Calculated properties

bare W(110), reaction Si(OH)(OtBu)3 → Si(OH)(OtBu)2* + OtBu* (Si(OH)(OtBu)3 = tris(tert-butoxy)(hydroxy)silane), 1.13 nm² cell by rev-vdW-DF2//r2SCAN+rVV10 (remark: not checked against measurements) → energy of the adsorbed products relative to the separated reactants, with surface annealing -2.80 eV
the reaction cyclo[CH2CH2CH2CHCHCH]* → chd* + H* on Mo(110), chd: 1,3-cyclohexadiene by harmonic transition-state theory on optB88-vdW//rev-vdW-DF2 (remark: the same calculation in rev-vdW-DF2 missed its lab check on barriers) → log10(k1/s⁻¹), forward step, T = 200 °C 10.1, log10(k1/s⁻¹), forward step, T = 300 °C 10.6, log10(k1/s⁻¹), forward step, T = 400 °C 11.0, log10 of the reverse rate constant in s⁻¹ at 300 °C, per site at unit coverages 6.1
hexagonal MoSi2(10-11) surface (Si-terminated) containing one Ta-on-Mo point defect at a depth of 2.4 Å by rev-vdW-DF2 (remark: this method missed its lab check on pure metals) → substitution energy E_sub (Ta on the Mo site, elemental solid reference states) 0.28 eV, impurity segregation energy, E(this site) − E(same site type 4.6 Å deep) 0.20 eV
dissociative attachment (e + RuBr → Ru + Br⁻, gas phase) by PBE0-D3(BJ)//ωB97X-D3(BJ) (remark: not checked against measurements; includes a large, rough spin-orbit shift; an atom's spin-orbit lowering may be too small) → thermochemical reaction threshold ΔE(0 K) -0.02 eV
clean TiN(100) surface, reaction Mo(MeCp)(CO)2(NO) → Mo(MeCp)(CO)2(NO)* (between the inhibitors; Mo(MeCp)(CO)2(NO) = dicarbonyl(methylcyclopentadienyl)(nitrosyl)molybdenum) at a full inhibitor layer of bis(dimethylamino)dimethylsilane (bound by SiMe2(NMe2)2 → SiC4H12N* + C2H6N*; 1.1 per nm²), 1.78 nm² supercell, gas pressure 10 Pa by transition-state theory on r2SCAN+rVV10 (remark: not checked against measurements; from a constrained structure, not a true saddle; its electronic state is in doubt; the top may be a constrained point on the way into the layer; with estimated vibrations) → base-10 logarithm of the per-site net rate in s⁻¹ at 150 °C, assuming no competing reactions 0.7, base-10 logarithm of the per-site net rate in s⁻¹ at 250 °C, assuming no competing reactions 1.1, base-10 logarithm of the per-site net rate in s⁻¹ at 350 °C, assuming no competing reactions 0.5
gas-phase reaction MoH2Cp2 + cyclo[OSiH2OSiH2] → MoH(OSiH2OSiH3)Cp2, second reactant: a molecular model of a siloxane ring of two Si; surface modeled: silica by transition-state theory with Eckart tunneling on ωB97M-V//ωB97X-D3(BJ) (remark: not checked against measurements) → decadic logarithm of the reaction rate constant in cm³ per molecule per second at 100 °C in the high-pressure limit -35.4, decadic logarithm of the reaction rate constant in cm³ per molecule per second at 200 °C in the high-pressure limit -30.9, decadic logarithm of the reaction rate constant in cm³ per molecule per second at 300 °C in the high-pressure limit -27.9, decadic logarithm of the reaction rate constant in cm³ per molecule per second at 400 °C in the high-pressure limit -25.8
aqueous half-reaction [RuF(OH)3(H2O)2] + H⁺ + e⁻ ⇌ [RuF(OH)2(H2O)3] by ωB97M-V/SMD//B3LYP-D4 with no outer waters (remark: this method missed its lab check; the method's mean absolute error on like measurements is 0.49 V) → standard electrode potential relative to the standard hydrogen electrode (SHE) 0.75 V
CHC adsorbed on Co/Si-terminated CoSi2(110), A = 1.21 nm² by RPBE//rev-vdW-DF2 (remark: not checked against measurements; lies above a mixture of thinner and denser layers in rev-vdW-DF2) → adsorbate formation energy averaged over the layer, 7.4 nm⁻², with chemical potentials set by CH4(g) and H2(g) 4.24 eV, adsorbate formation energy averaged over the layer, 8.2 nm⁻², with chemical potentials set by CH4(g) and H2(g) 4.36 eV